With r²SCAN+rVV10 on rev-vdW-DF2 geometries, we obtain for an ordered monolayer of the carboxylic acid C7HF5O2 (R-COOH → RCOO* + H*, R = pentafluorophenyl, H* on a surface anion) on clean (001) surface of monoclinic WO₃ (molecular coverage 3.69 nm⁻², 2 per periodic cell) (remark: this kind of calculation missed its lab check; such changes were mostly too negative; protons moved, so the layer isn't quite the equation's product) a coating-induced work function change Δφ from the vacuum level shift under flat-band conditions of -1.05 eV.

Calculations on V_OH defect (one H inside an O vacancy) in amorphous SnO₂ (+1 charge state, H–Sn bond lengths 1.88 Å and 1.97 Å, shortest H···O distance 2.60 Å) with r2SCAN (remark: a learned potential made the glass; this method's wavenumbers just missed their lab check) yield an ω_max of H (harmonic) of 1444 cm⁻¹ and a q_Bader(H) of -0.46 e.

Calculations on the reaction Ga* + 3 F* + 3 Htfac(g) → Ga vacancy + Ga(tfac)3(g) + 3 HF(g) (tfac = trifluoroacetylacetonate) at a top Ga atom (originally bonded to 3 F and 2 O) on fluorinated β-Ga₂O₃ (010) surface with an F coverage of 11.6 nm⁻² (surface unit cell of 1.37 nm²) with rev-vdW-DF2//r²SCAN+rVV10 (remark: r2SCAN+rVV10 missed its lab check on which materials etch; the surface is metastable, as it has a lower form) yield an overall ΔE per removed atom of 2.97 eV.

With RPBE//r²SCAN+rVV10, we obtain for the etch step *ReO3 + *Cl → ReO3Cl(g) (the Re is an adatom, and takes Cl from the terrace) on Re(0001) with 5.7 Cl per nm² on its terrace (1.05 nm² cell) (remark: not checked against measurements; a higher saddle may lie on the way) an Ea of 1.33 eV, a reverse barrier from the adsorbed products of 0.64 eV and an overall barrier height with desorption, max(Ej − Ei) for state j after state i of 1.64 eV.

Calculations on orthorhombic hafnium oxide(0 1 0) (space group No. 29) (polar orthorhombic structure, axes b < c < a, 20.1 Å slab, with a stepped cut in a cell of 5.24 × 10.10 Å) with r2SCAN (remark: may be a surface state) yield an energy to raise an electron from the highest filled state to the vacuum level of 8.09 eV.

Calculations on *Si₃H₈ + *Br → *SiH₃SiH₂SiH₂ + *HBr on tetragonal WSi₂(112), Si-terminated, with 6.4 Br/nm² preadsorbed (1.24 nm² surface supercell) with rev-vdW-DF2 (remark: the layer has a lower arrangement that the search missed; the barrier may be too high, as the path starts above the reactants' lowest state; the surface itself rearranges; the layer rearranges into a higher form than its reference, and a lower one may exist) yield a Si-H separation at the saddle point for the dissociating bond of 1.80 angstrom, a length of the forming H-Br bond in the transition state of 1.77 angstrom, a rigid-slab imaginary frequency at the first-order saddle point, given as a positive number of 562 cm⁻¹, a net adsorbate charge at the transition state from Bader analysis of -0.18 e and a ZPE difference between transition state and initial state of -0.08 eV.

With r²SCAN+rVV10, we obtain for a C atom (in C3H7O; bonded to 3 H and C; one of 2 alike) of reacted Ti(OiPr)4 (split into C9H21O3Ti (on O and Zr) and C3H7O (on Zr)) on bare m-ZrO₂(-111) surface (θ = 0.56 nm⁻²) (remark: other products may be lower) a bond length d(C-H) of 1.09 angstrom, a bonded C–C distance of 1.52 angstrom and a vertical position with respect to the top non-H surface atom prior to adsorption of 2.6 angstrom.

With r²SCAN on r²SCAN+rVV10 geometries, we obtain for the adsorbed product of the step O-H* + AlCl3 → O-AlCl2* + HCl on hydroxylated hexagonal La₂O₃(0001) surface at a coverage of 10.0 OH nm⁻² (θ = 0.83 nm⁻²) (remark: one of several forms of this termination; the surface is metastable, as it has a lower form; the product may have lower forms) a vacuum-level shift upon adsorption (vs. the adsorbate-free surface) of 1.21 eV.

Calculations on crystalline Si₃Ge (P-4m2) with 3.8×10²⁰ cm⁻³ of Te impurities at 3.12% Ge-site occupancy (long-range-ordered alloy, regularly spaced neutral dopants, constrained to the pristine r2SCAN cell, no SO coupling) with TASK on r²SCAN geometries (remark: not checked against measurements) yield a ΔEV on doping (host-core aligned) of -0.044 eV, a VBM spectral weight of 99 %, a projection of the VBM state onto Te of 1.1 %, a CBM shift upon doping, with host-core alignment of -0.296 eV, a spectral weight retained by the conduction band edge of 72 % and a fraction of the conduction band edge state on tellurium of 10 %.

With r²SCAN+rVV10, we obtain for S/Ru(10-10) with 1.1 S atoms nm⁻² adsorbed on the originally clean surface (surface unit cell of 0.92 nm²) (remark: r2SCAN+rVV10's magnetism here may be an artefact) a no. of broken back bonds (whole cell) of 0.

With DD-r²SCAN, we obtain for P on Si's site next to Ti on Si's site in beta-Si3N4 (space group P63/m) (in its lowest form at each charge) (remark: the supercell may bias an open shell's anisotropy; not checked against measurements) a lowest principal value of the force dipole tensor at defect charge q = 0 (positive when it dilates the crystal) of 4.0 eV, a middle principal value of the elastic dipole tensor Pij at q = 0 (positive = expands the crystal) of 10.0 eV and a maximum eigenvalue of the elastic dipole tensor Pij for q = 0 (positive = expansive) of 16.9 eV.

With HISS, we obtain for a V_S–2F complex near the a-Al₂O₃/monolayer MoS₂ interface (1.5 Å from interface 1 in monolayer MoS₂) (remark: one site in one model; includes a wider rearrangement of the stack; its depth differs with its charge; not checked against measurements) a ΔE_rxn for passivation against F₂ molecules at a mid-gap EF of monolayer MoS₂ (negative exothermic) of -6.42 eV and a passivation reaction energy (negative if exothermic) from 2 HF, releasing H2 (Fermi level at mid-gap of monolayer MoS2) of -0.34 eV.

With PBE0-D3(BJ)/SMD//B3LYP-D4, we obtain for the attack of F⁻(aq) that cleaves the Ti–O linkage in Ti(OSiH₃)₂(OH)–OSiH₃ (a molecular model of titanium silicate) (3 added explicit waters, c(etchant) = 1 mol/L, via initial addition of the new group to the metal) (remark: this method missed its lab check; the vibrations don't confirm a saddle; includes the metal's uptake of water; the metal may hold too few waters; forms with a further bridge, which can be much lower, were left out) a ΔG(separated reactants → Ti-O cleavage TS3) at 25 °C of 22.7 kJ mol⁻¹.

Calculations on an O atom (bonded to 3 In at 2.07 to 2.14 Å) in amorphous In-Zn oxide (In:Zn = 5:1) (defect-free, quenched sample 4) with LAK on r²SCAN geometries (remark: such values missed their lab check; a learned potential made the glass) yield a NQCC C_Q for ¹⁷O of 4.87 MHz.

With r²SCAN on r²SCAN+rVV10 geometries, we obtain for a free-standing (100)-cut membrane of rutile-structured TiO₂ (P42/mnm) comprising 6 cationic layers (2×2 cell, 1 × (3 O replaced by 2 N) on each face per 54 Å² cell) (remark: not checked against measurements) a specific surface energy (mean of both faces, relative to the crystal and free NH3 and H2O at 0 K) of 2.35 J m⁻², a reaction energy ΔE of the bare slab with NH₃, giving off H₂O, per 3 O removed and 2 N incorporated (ΔE < 0 favourable) of 4.846 eV and an unsigned vacuum potential jump ΔV_vac between opposite faces of 0.05 eV.

Calculations on thermal-mode ALD Co on Co(0001) (precursor: Co(CO)₃(NO), co-reactant: CH₃CH(CH₃)OH) (doses: 10 Pa for 2 s then 100 Pa for 10 s, with 5 s purges) with a mean-field microkinetic model on rev-vdW-DF2 (worse than guessing on published processes) (remark: this model missed its lab check; may miss an oxide, with no Hubbard U; the model has no sink for the precursor's carbon, so any that stays limits growth; self-limited growth, with solid CoN (which is unstable to its elements at 300 °C, and so stands for an impure film) favoured) yield a net Co growth per cycle at 200 °C of 0.41 atoms/nm².

With binary-encounter-Bethe (BEB) theory on G0W0 levels//ωB97X-D3(BJ), we obtain for gaseous ZnEtCl (name: chloro(ethyl)zinc) (remark: not checked against measurements) a total electron-impact ionization cross section Q_ion(12 eV) of 0.344 Å², a total electron-impact ionization cross section Q_ion(15 eV) of 1.74 Å², a total electron-impact ionization cross section Q_ion(20 eV) of 4.46 Å², a total electron-impact ionization cross section Q_ion(30 eV) of 8.38 Å², a total electron-impact ionization cross section Q_ion(50 eV) of 11.6 Å² and a total electron-impact ionization cross section Q_ion(70 eV) of 12.3 Å².

With PBE0-D3(BJ)/SMD//B3LYP-D4 with no outer waters, we obtain for the aqueous conversion of [Cr(C2H8NO)(OH)(H2O)4]³⁺ (octahedral, quartet, ligand bound by 1 alcohol OH, protonated at amine N and coordinated alcohol O) to [Cr(C2H7NO)(H2O)5]³⁺ (octahedral, quartet, ligand bound by 1 alcohol O, protonated at amine N) (balanced by liquid water; ligand, in any protonation state: ethanolamine) (remark: not checked against measurements) a Gibbs energy change under standard-state conditions at 25 °C of -0.1 kJ mol⁻¹.

With r²SCAN+rVV10, we obtain for an uncharged 180° domain wall in an SnS-type monolayer of Sn2SeTe (Sn and Se above, Sn and Te below) (started between two rows, two walls per 10 cells) (remark: not checked against measurements; the wall may be at a saddle, and functionals differ widely) a domain wall energy (negative if stripe domains are favored) of 42.17 meV/Å, a maximum-slope wall width between rows of 5.7 angstrom and a maximum polar displacement between domain walls normalized to the single-domain value of 0.97.

Calculations on the etch step (*O)2SiF2 + HF(g) → (*O)SiF3 + *OH (HF breaking the Si-O back bond, with a neighbouring group of the surface as the proton's relay; once the site has reacted with 1 HF) on α-cristobalite SiO2(101) with 4.9 NH2 per nm² (1.63 nm² cell) with r²SCAN+rVV10 (remark: the surface is metastable, as it has a lower form) yield an E_HOMO − E_vac of the slab before reaction of -6.10 eV, a slab LUMO energy vs. vacuum before the reaction step of -0.73 eV and a μ⊥(products adsorbed) − μ⊥(initial surface) per cell, positive toward the vacuum of 0.19 e Å.

With optB88-vdW//rev-vdW-DF2, we obtain for the reaction SiH3Cl* → SiH3* + Cl* on Si-terminated NbSi2(10-12) precovered with 13.7 Si per nm² (1.53 nm² cell) (remark: not checked against measurements; the surface itself rearranges; the layer has a lower arrangement that the search missed) a ΔE_rxn (species adsorbed separately) of -1.04 eV.

Calculations on a Zn atom (bonded to 4 O; 3.92 Å from the defect) at interstitial H (charge +1; as a hydroxyl; nearest metals Zn at 2.4 Å, Zn at 2.5 Å, Zn at 2.6 Å, In at 2.7 Å and Zn at 3.0 Å) in a-In-Zn-O (cation ratio In:Zn = 1:2) with HSE06 on r²SCAN geometries (remark: such values missed their lab check; a learned potential made the glass) yield a C_Q(⁶⁷Zn) of -18.4 MHz.

With r2SCAN, we obtain for rhombohedral germanium telluride (space group No. 160) (polar rhombohedral structure, in uniaxial strain normal to (0001), lateral lattice held) a volume change at 15% tensile strain of 15.0 %, a volume change at 18% tensile strain of 18.0 %, a volume change at 21% tensile strain of 21.0 % and a volume change at 24% tensile strain of 24.0 %.

With r2SCAN, we obtain for antipolar orthorhombic (Pbca) ZrO2 with Ga on 6.25% of the cation sites and compensating vacancies on 1.56% of the O sites (clamped to the polar phase's (001) plane at +2% biaxial strain, in its own lowest orientation, one quasi-random Zr30Ga2O63 cell) (remark: not checked against measurements) a film energy relative to the polar orthorhombic phase (Pca2_1) film of 10.8 meV per formula unit.

Calculations on the reaction Se-Se + H2 → Se-H + H-Se of one molecule with one Se-Se bond in a-GeSe₂ (at one 2.41 Å bond picked for a low transition state, with the attacked Se bonded to 1 Ge and 1 Se, and the leaving Se to 1 Se and 1 Ge at an angle of 96° to the bond) with r²SCAN+rVV10 (remark: a learned potential made the glass; other bonds change too) yield a change in zero-point energy on reaction (from the free molecule and the empty glass) of 0.11 eV.

Calculations on gaseous Cu(NH2)2I with PBE0-D3(BJ)//ωB97X-D3(BJ) (remark: spin-contaminated) yield a singlet–triplet gap (ET − ES) of 13.8 kJ mol⁻¹.

With r2SCAN, we obtain for interstitial N at the perfect screw dislocation in Ge (space group Fd-3m) (Burgers vector 1/2⟨110⟩, line along ⟨110⟩, core structure: glide set, reconstructed with a double period, one defect per 16.1 Å of line) (remark: this method missed its lab check in Si) a defect–dislocation binding energy for q = 0, positive for attraction of 1.94 eV.

Calculations on an O atom (bonded to 1 Ga and 2 Zn; 3.42 Å from the defect) at an O vacancy (charge +2; the missing O was bonded to 1 In, 1 Ga and 2 Zn; nearest metals Zn at 2.1 Å, Zn at 2.3 Å, Ga at 2.3 Å, In at 2.6 Å and Ga at 2.9 Å) in a-InGaZnO (In:Ga:Zn = 1:1:4) with r2SCAN (remark: such values missed their lab check; a learned potential made the glass) yield a NQCC C_Q for ¹⁷O of 4.71 MHz and a ηQ of 0.38.

With r2SCAN, we obtain for an O-vacancy center plus extra H in the near-interface region of the Al₂O₃/Ge(001) structure (0.4 Å deep in a-Al₂O₃ from interface 1 (top (001) surface of Ge)) (remark: one site in one model; shallow levels aren't counted; includes a wider rearrangement of the stack) a stable charge state throughout the Ge band gap of 1 e.

With r²SCAN+rVV10//rev-vdW-DF2, we obtain for SiHBr₂(ads) on W(110) (remark: the same calculation in rev-vdW-DF2 missed its lab check; some starts fell apart, so it may be short-lived) an E_form (ref. HBr(g), SiH₄(g), H₂(g)) of -4.32 eV.

With r²SCAN on HSE06 geometries, we obtain for S on N's site next to a vacancy of Al in wurtzite AlN (space group P63mc) (charge 0, spin 1, about Cs symmetry) an integrated spin density summed over all Al sites of 0.03 electrons, an integrated spin density summed over all N sites of 1.88 electrons and an integrated spin density summed over all S sites of 0.09 electrons.

Calculations on the gas-phase protolysis Ta(NH2)Cl4 + NH3 → Ta(NH2)2Cl3 + HCl with ωB97M-V//ωB97X-D3(BJ) (remark: this method missed its lab check on activation energies) yield an activation enthalpy ΔH‡ at 298 K for the singlet pathway from isolated reactants of 41.1 kJ mol⁻¹.